Crystal, Symmetry, System, Functional, Result
V5Ru intermetallic, "Cmmm, #65", "+1.5% biaxial strain in the (100) plane, other dimensions held", LDA, density of electronic states g(E) within roughly 0.2 eV on either side of the Fermi level 1.028 states/eV per atom
Y3LuB4 (yttrium lutetium boride), "Cm, #8", -0.8% biaxial strain in the (001) plane, LDA, density of electronic states g(E) within roughly 0.2 eV on either side of the Fermi level 0.662 states/eV per atom
BaPt4Zn intermetallic, "F-43m, #216", -, MS-PBEl, density of electronic states g(E) within roughly 0.2 eV on either side of the Fermi level 0.717 states/eV per atom
Li2AgZn intermetallic, "P4/mmm, #123", at 6 GPa, SOGGA, density of electronic states g(E) within roughly 0.2 eV on either side of the Fermi level 0.290 states/eV per atom
NbVW2 intermetallic, "P4/mmm, #123", -, optB88-vdW, density of electronic states g(E) within roughly 0.2 eV on either side of the Fermi level 0.691 states/eV per atom; avg. Fermi velocity vF 6.324 10⁵ m/s
Mg2CdCuS4, R3m, -, LDA, density of electronic states g(E) within roughly 0.2 eV on either side of the Fermi level 0.524 states/eV per atom
VRuAuZn intermetallic, "F-43m, #216", -, optB88-vdW+SOC, density of electronic states g(E) within roughly 0.2 eV on either side of the Fermi level 1.149 states/eV per atom; largest single-site spin moment (m_max) 1.109 Bohr magnetons; maximum on-site orbital magnetic moment (absolute value) 0.023 Bohr magnetons
Ba2TaO4 (barium tantalum oxide), "I4/mmm, #139", at 2 GPa, r²SCAN+D3(BJ), density of electronic states g(E) within roughly 0.2 eV on either side of the Fermi level 0.292 states/eV per atom
RuO2, P42/mnm, -, LDA, density of electronic states g(E) within roughly 0.2 eV on either side of the Fermi level 0.585 states/eV per atom
FeCo2Mg4 intermetallic, "I4/mmm, #139", -, PBEsol, density of electronic states g(E) within roughly 0.2 eV on either side of the Fermi level 1.183 states/eV per atom; degree of spin polarisation around EF -58.98 %; Voigt–Reuss–Hill shear modulus 30.27 GPa; VRH Young's modulus 78.33 GPa; elastic stiffness constant C11 90.57 GPa; elastic stiffness constant C12 59.11 GPa
Eu2Ag2Al intermetallic, "Immm, #71", -, BEEF-vdW, density of electronic states g(E) within roughly 0.2 eV on either side of the Fermi level 0.908 states/eV per atom; degree of spin polarisation around EF 34.02 %; largest single-site spin moment (m_max) 6.648 Bohr magnetons
LaPd2Ga intermetallic, "P63/mmc, #194", -, HSEsol, density of electronic states g(E) within roughly 0.2 eV on either side of the Fermi level 0.393 states/eV per atom
GePtSi, "Pmn21, #31", -, r2SCAN, density of electronic states g(E) within roughly 0.2 eV on either side of the Fermi level 0.343 states/eV per atom
PPd2SiSr, "I4mm, #107", -, HSE06, density of electronic states g(E) within roughly 0.2 eV on either side of the Fermi level 0.332 states/eV per atom
PSiTe2Zr2, "P-4m2, #115", -, rev-vdW-DF2, density of electronic states g(E) within roughly 0.2 eV on either side of the Fermi level 0.248 states/eV per atom; Voigt–Reuss–Hill shear modulus 35.15 GPa; VRH Young's modulus 85.73 GPa; elastic stiffness constant C11 161.5 GPa; elastic stiffness constant C12 30.60 GPa; elastic stiffness constant C13 25.18 GPa
ZnLa2, C2/c, on the lattice of MgLa2, HSE06, density of electronic states g(E) within roughly 0.2 eV on either side of the Fermi level 0.950 states/eV per atom
Ti2W3 intermetallic, "R-3m, #166", -, PBEsol, density of electronic states g(E) within roughly 0.2 eV on either side of the Fermi level 1.120 states/eV per atom
ReNi8, I4/mmm, -, vdW-DF2, density of electronic states g(E) within roughly 0.2 eV on either side of the Fermi level 1.421 states/eV per atom
Zr2Mo2C3 (zirconium molybdenum carbide), "R-3m, #166", -, HSE06, density of electronic states g(E) within roughly 0.2 eV on either side of the Fermi level 0.307 states/eV per atom
SrPtSi2 (strontium platinum silicide), "R-3m, #166", -, r²SCAN+SOC, density of electronic states g(E) within roughly 0.2 eV on either side of the Fermi level 0.281 states/eV per atom; avg. Fermi velocity vF 7.150 10⁵ m/s
ScAgZn2 intermetallic, "F-43m, #216", -, PBEsol+SOC, density of electronic states g(E) within roughly 0.2 eV on either side of the Fermi level 0.403 states/eV per atom; avg. Fermi velocity vF 5.882 10⁵ m/s
Nb5Mo3, P4/mmm, -, HISS, density of electronic states g(E) within roughly 0.2 eV on either side of the Fermi level 0.731 states/eV per atom
AuCu I, -, -0.8% uniaxial strain along [001], WC, density of electronic states g(E) within roughly 0.2 eV on either side of the Fermi level 0.298 states/eV per atom
Ge2Mo3SiTi3, "P-62m, #189", +2% uniaxial strain along [0001], LAK, density of electronic states g(E) within roughly 0.2 eV on either side of the Fermi level 0.815 states/eV per atom; strain energy 3.509 meV/atom; applied uniaxial stress (σ > 0 for tension) 3.680 GPa
YPdAuAg, I-4m2, -, WC, density of electronic states g(E) within roughly 0.2 eV on either side of the Fermi level 0.499 states/eV per atom; avg. Fermi velocity vF 4.667 10⁵ m/s
TaRe2MoP4 (tantalum rhenium molybdenum phosphide), "P3m1, #156", -, PBEsol, density of electronic states g(E) within roughly 0.2 eV on either side of the Fermi level 0.529 states/eV per atom; Voigt–Reuss–Hill shear modulus 105.4 GPa; VRH Young's modulus 276.6 GPa; elastic stiffness constant C11 309.6 GPa; elastic stiffness constant C12 186.2 GPa; elastic stiffness constant C13 192.5 GPa
Ti6O (titanium oxide), "P-31m, #162", -2% uniaxial strain along [11-20], r2SCAN, density of electronic states g(E) within roughly 0.2 eV on either side of the Fermi level 0.711 states/eV per atom; strain energy 3.211 meV/atom; applied uniaxial stress (σ > 0 for tension) -3.220 GPa
ordered Hf1.5Ti0.5Pd, "P4mm, #99", -, r2SCAN, "density of electronic states g(E) within roughly 0.2 eV on either side of the Fermi level 0.637 states/eV per atom; direction-averaged Drude plasma frequency 4.332 eV; Drude plasma frequency for light polarized in the basal plane 4.620 eV; Drude plasma energy ħω_p along the c axis 3.691 eV; product of resistivity and electron mean free path, averaged over directions 12.82 10⁻¹⁶ Ω m²; in-plane ρλ product 11.57 10⁻¹⁶ Ω m²"
CaNiSi2 (calcium nickel silicide), "R-3m, #166", -, LDA (VWN), density of electronic states g(E) within roughly 0.2 eV on either side of the Fermi level 0.300 states/eV per atom; avg. Fermi velocity vF 6.805 10⁵ m/s
Pt2AuZn3 intermetallic, "P4/mmm, #123", at 3 GPa, r²SCAN+SOC, density of electronic states g(E) within roughly 0.2 eV on either side of the Fermi level 0.257 states/eV per atom
TiTa2Nb3, P4/mmm, +3% uniaxial strain along [110], r2SCAN, density of electronic states g(E) within roughly 0.2 eV on either side of the Fermi level 1.603 states/eV per atom; strain energy 4.076 meV/atom; applied uniaxial stress (σ > 0 for tension) 2.774 GPa
AsGeV, "I4mm, #107", on the lattice of NbGeAs, optB88-vdW, density of electronic states g(E) within roughly 0.2 eV on either side of the Fermi level 0.736 states/eV per atom; avg. Fermi velocity vF 3.011 10⁵ m/s